Simulation summary

- Ba2MnP2O8 in C2/m: DFT-HSE06 shortest O–X distance (X in the first shell) 1.523 Å, longest center-to-vertex distance in the O coordination polyhedron 1.553 Å
- HfZrCu2Ga2 in P-3m1: DFT-r2SCAN crystal density 9.134 g/cm3, average nearest-neighbor distance 2.571 Å
- CsCl-type CoAl: vdW-DF-cx compression modulus 190 GPa [experiment: bulk modulus 162 GPa (CsCl type)]
- La2Rh4FeSb3 in P-4m2: PET-OMat-S (machine-learned potential) volume 21 Å³ per atom
- Fe2Si in P-3m1, +1.6% uniaxial strain along [0001], other dimensions held: DFT (LDA) magnetic moment 0.6 Bohr magnetons per atom
- Pu4YCo3 in I4/mcm: SevenNet-0 (machine-learned potential) (remark: doubtful: it relaxed to a cell whose proportions differ from the given one's by over 8%; without LO-TO splitting) highest optical phonon frequency at Γ 247 cm^-1
- WF5 in C2/m: rev-vdW-DF2 volume 14 Å³ per atom
- Ta2Al3Ti2 in R-3m: DFT-r2SCAN volume 16 Å³ per atom
- GeSi5 in C222: Tersoff (force field) volume 20 Å³ per atom
- Ti2CuAl2 in I4mm, (001) biaxial strain, ε = -2%: PET-MAD-S 1.6 (machine-learned potential) volume 15 Å³ per atom
- Ru3Ni2Cu in P3m1: LDA (VWN) D(E) averaged from about 0.2 eV below to about 0.2 eV above EF 1.070 states/eV per atom
- Hf2W in C2/m: PET-OMat-S (machine-learned potential) compression modulus 128 GPa